First-principles data

crystal & space group & functional & mean distance from the Te site to its 2 nearest neighbours [Å] \\
\hline
K2AuCuTe2 & C2/m & r2SCAN & 2.545 \\